Calculated properties

- vapor-phase conversion of IrCl(CO)$_3$ into IrH(CH$_3$)Cl(CO)$_3$ via CH$_4$ oxidative addition: r²SCAN-D4//ωB97X-D3(BJ) (remark: the same calculation in ωB97M-V missed its lab check on transition metals' reaction enthalpies) molar reaction enthalpy Δ$_r$H at T = 298 K 48.4 kJ/mol
- vapor-phase conversion of Co(CO)$_3$ into CoH(CH$_3$O)(CO)$_3$ via CH$_3$OH oxidative addition: r²SCAN-D4//ωB97X-D3(BJ) (remark: the same calculation in ωB97M-V missed its lab check on transition metals' reaction enthalpies; the path may end in a higher isomer of the product) molar reaction enthalpy Δ$_r$H at T = 298 K 11.7 kJ/mol
- gas-phase reaction between RuH$_2$(PF$_3$)$_4$ and atomic Cl yielding RuH(PF$_3$)$_4$ and HCl by abstraction: PBE0-D3(BJ)//ωB97X-D3(BJ) (remark: the same calculation in ωB97M-V missed its lab check on transition metals' reaction enthalpies) molar reaction enthalpy Δ$_r$H at T = 298 K -116.4 kJ/mol
- the gas-phase ligand exchange AlH2(C2H5) + SiH4 → AlH3 + SiH3CH2CH3: PW6B95-D3(BJ)//ωB97X-D3(BJ) (remark: not checked against measurements) molar reaction enthalpy Δ$_r$H at T = 298 K -2.2 kJ/mol
- gas-phase ligand exchange ScCp2Cl + SiH3N(CH3)2 → Sc(N(CH3)2)Cp2 + SiH3Cl: r²SCAN-D4//ωB97X-D3(BJ) (remark: not checked against measurements) molar reaction enthalpy Δ$_r$H at T = 298 K 85.0 kJ/mol
- gas-phase oxidative addition Cu(hfac) + HI → CuH(hfac)I, hfac: hexafluoroacetylacetonate: PBE0-D3(BJ)//ωB97X-D3(BJ) (remark: the same calculation in ωB97M-V missed its lab check on transition metals' reaction enthalpies; a species has a lower, rearranged form; a species is a high-lying triplet, not what would really form) molar reaction enthalpy Δ$_r$H at T = 298 K 100.7 kJ/mol
- vapor-phase conversion of WO2Cl2 and SiH2Cl2 into WH(O)2Cl and SiHCl3 by exchange of ligands: PBE0-D3(BJ)//ωB97X-D3(BJ) (remark: not checked against measurements) molar reaction enthalpy Δ$_r$H at T = 298 K 36.2 kJ/mol
- gas-phase ligand exchange Ti(N(CH3)2)2Cl2 + SiH2Cl2 → Ti(N(CH3)2)Cl3 + SiH2ClN(CH3)2: PBE0-D3(BJ)//ωB97X-D3(BJ) (remark: not checked against measurements) molar reaction enthalpy Δ$_r$H at T = 298 K -27.5 kJ/mol
- homogeneous gas-phase protolytic reaction between Zr(CH$_3$O)$_2$Cl$_2$ and CH$_3$OH producing Zr(CH$_3$O)$_3$Cl and HCl: ωB97M-V//ωB97X-D3(BJ) (remark: this method missed its lab check on transition metals' reaction enthalpies) molar reaction enthalpy Δ$_r$H at T = 298 K 22.1 kJ/mol, reaction Gibbs energy Δ$_r$G at 100 °C and 1 bar 27.8 kJ/mol, reaction Gibbs energy Δ$_r$G at 200 °C and 1 bar 30.1 kJ/mol, reaction Gibbs energy Δ$_r$G at 300 °C and 1 bar 32.4 kJ/mol, reaction Gibbs energy Δ$_r$G at 400 °C and 1 bar 34.7 kJ/mol
- vapor-phase conversion of NbF$_5$ and Ga(CH$_3$)$_3$ into Nb(CH$_3$)F$_4$ and Ga(CH$_3$)$_2$F by exchange of ligands: ωB97M-V//ωB97X-D3(BJ) (remark: not checked against measurements) molar reaction enthalpy Δ$_r$H at T = 298 K 27.2 kJ/mol, reaction Gibbs energy Δ$_r$G at 100 °C and 1 bar 19.9 kJ/mol, reaction Gibbs energy Δ$_r$G at 200 °C and 1 bar 17.8 kJ/mol, reaction Gibbs energy Δ$_r$G at 300 °C and 1 bar 15.7 kJ/mol, reaction Gibbs energy Δ$_r$G at 400 °C and 1 bar 13.6 kJ/mol
- vapor-phase conversion of Ru(CH$_2$CHCH$_2$)$_2$ into RuH(CH$_2$CHCH$_2$)$_2$(NH$_2$) via NH$_3$ oxidative addition: r²SCAN-D4//ωB97X-D3(BJ) (remark: the same calculation in ωB97M-V missed its lab check on transition metals' reaction enthalpies) molar reaction enthalpy Δ$_r$H at T = 298 K -67.8 kJ/mol
- the gas-phase insertion MoF5 + SiF2 → Mo(SiF3)F4: PW6B95-D3(BJ)//ωB97X-D3(BJ) (remark: the same calculation in ωB97M-V missed its lab check on transition metals' reaction enthalpies) molar reaction enthalpy Δ$_r$H at T = 298 K -189.5 kJ/mol
- homogeneous gas-phase protolytic reaction between BBr$_3$ and (CH$_3$)$_3$CNH$_2$ producing BBr$_2$NHC(CH$_3$)$_3$ and HBr: ωB97M-V//ωB97X-D3(BJ) molar reaction enthalpy Δ$_r$H at T = 298 K -73.3 kJ/mol, reaction Gibbs energy Δ$_r$G at 100 °C and 1 bar -63.8 kJ/mol, reaction Gibbs energy Δ$_r$G at 200 °C and 1 bar -60.8 kJ/mol, reaction Gibbs energy Δ$_r$G at 300 °C and 1 bar -57.8 kJ/mol, reaction Gibbs energy Δ$_r$G at 400 °C and 1 bar -54.8 kJ/mol
- homogeneous gas-phase reaction of the Mo(N(CH$_3$)$_2$)4 precursor with SiH$_2$Cl$_2$ (silylated product Mo(N(CH$_3$)$_2$)3(SiHCl$_2$), byproduct HN(CH$_3$)$_2$): PBE0-D3(BJ)//ωB97X-D3(BJ) (remark: not checked against measurements) molar reaction enthalpy Δ$_r$H at T = 298 K 12.2 kJ/mol
- homogeneous gas-phase protolytic reaction between Hf(CH$_3$O)$_3$(NH$_2$) and NH$_3$ producing Hf(CH$_3$O)$_2$(NH$_2$)$_2$ and CH$_3$OH: CCSD(T)//ωB97X-D3(BJ) (remark: the same calculation in ωB97M-V missed its lab check on transition metals' reaction enthalpies) molar reaction enthalpy Δ$_r$H at T = 298 K 73.5 kJ/mol
- homogeneous gas-phase protolytic reaction between Ru(OH)Cl(CO)$_3$ and H$_2$O producing Ru(OH)$_2$(CO)$_3$ and HCl: PBE0-D3(BJ)//ωB97X-D3(BJ) (remark: the same calculation in ωB97M-V missed its lab check on transition metals' reaction enthalpies) molar reaction enthalpy Δ$_r$H at T = 298 K 89.2 kJ/mol
- gas-phase abstraction Cu(P(CH3)3)Cp + H → Cu(P(CH2)(CH3)2)Cp + H2: PBE0-D3(BJ)//ωB97X-D3(BJ) (remark: the same calculation in ωB97M-V missed its lab check on transition metals' reaction enthalpies) molar reaction enthalpy Δ$_r$H at T = 298 K -10.5 kJ/mol
- vapor-phase conversion of CuCl and GeH$_4$ into CuH and GeH$_3$Cl by exchange of ligands: PBE0-D3(BJ)//ωB97X-D3(BJ) (remark: not checked against measurements) molar reaction enthalpy Δ$_r$H at T = 298 K 51.7 kJ/mol
- vapor-phase conversion of Al(C$_2$H$_5$)$_2$(CH$_3$) and Zn(C$_2$H$_5$)$_2$ into Al(C$_2$H$_5$)$_3$ and Zn(C$_2$H$_5$)(CH$_3$) by exchange of ligands: PBE0-D3(BJ)//ωB97X-D3(BJ) (remark: not checked against measurements) molar reaction enthalpy Δ$_r$H at T = 298 K -2.5 kJ/mol
- gas-phase silylation Sc(Me-amd)3 + SiH4 → Sc(Me-amd)2(SiH3) + HMe-amd, HMe-amd: N,N'-dimethylacetamidine, Me-amd: N,N'-dimethylacetamidinate: r²SCAN-D4//ωB97X-D3(BJ) (remark: not checked against measurements) molar reaction enthalpy Δ$_r$H at T = 298 K 171.8 kJ/mol
- homogeneous gas-phase protolytic reaction between WCl$_5$I and HI producing WCl$_4$I$_2$ and HCl: PW6B95-D3(BJ)//ωB97X-D3(BJ) (remark: the same calculation in ωB97M-V missed its lab check on transition metals' reaction enthalpies) molar reaction enthalpy Δ$_r$H at T = 298 K 0.7 kJ/mol
- vapor-phase conversion of GeH$_4$ and AlI$_3$ into GeH$_3$I and AlHI$_2$ by exchange of ligands: ωB97M-V//ωB97X-D3(BJ) (remark: not checked against measurements) molar reaction enthalpy Δ$_r$H at T = 298 K 62.3 kJ/mol, reaction Gibbs energy Δ$_r$G at 100 °C and 1 bar 52.2 kJ/mol, reaction Gibbs energy Δ$_r$G at 200 °C and 1 bar 48.9 kJ/mol, reaction Gibbs energy Δ$_r$G at 300 °C and 1 bar 45.4 kJ/mol, reaction Gibbs energy Δ$_r$G at 400 °C and 1 bar 41.8 kJ/mol
- the gas-phase ligand exchange Si(CH3)4 + GeH4 → SiH(CH3)3 + GeH3CH3: ωB97M-V//ωB97X-D3(BJ) (remark: not checked against measurements) molar reaction enthalpy Δ$_r$H at T = 298 K 20.1 kJ/mol, reaction Gibbs energy Δ$_r$G at 100 °C and 1 bar 9.5 kJ/mol, reaction Gibbs energy Δ$_r$G at 200 °C and 1 bar 6.8 kJ/mol, reaction Gibbs energy Δ$_r$G at 300 °C and 1 bar 4.1 kJ/mol, reaction Gibbs energy Δ$_r$G at 400 °C and 1 bar 1.4 kJ/mol
- vapor-phase conversion of NbI$_5$ and SiH(CH$_3$)$_3$ into NbHI$_4$ and SiI(CH$_3$)$_3$ by exchange of ligands: r²SCAN-D4//ωB97X-D3(BJ) (remark: not checked against measurements) molar reaction enthalpy Δ$_r$H at T = 298 K -14.6 kJ/mol